Simulation summary

[DFT-HSE06] a Ga vacancy near the interface of Al2O3 on Ga-terminated GaAs(001), 3.2 Å into the GaAs from interface 1, the upper cation-terminated (001) face of GaAs against Al2O3, at a site bonded to 4 As (remark: one site in one model; a metastable level; includes a wider rearrangement of the stack; the defect moves or rebonds away from this site; not converged with the cell's size; this method missed its lab check; includes rebonding): vertical level above valence band of GaAs (charge 0 to +1) = 0.41 eV, relaxation energy after the vertical transition (charge 0 to +1) = 0.80 eV, mass-weighted displacement ΔQ between the charge states (+1/0) = 15.3 amu^½ Å
[DFT-HSE06] interface-adjacent H interstitial in the HfO2/GaAs(110) heterostructure, 0.2 Å into the GaAs from interface 2, the lower (110) face of GaAs against HfO2, bonded to 1 O at charge +1, bonded to 2 Hf at charge -1 (remark: one site in one model; one charge is only metastable; its depth differs with its charge; this method missed its lab check; includes rebonding): vertical level above valence band of GaAs (charge 0 to -1) = 1.30 eV, relaxation energy after the vertical transition (charge 0 to -1) = 1.50 eV, mass-weighted displacement ΔQ between the charge states (0/-1) = 10.0 amu^½ Å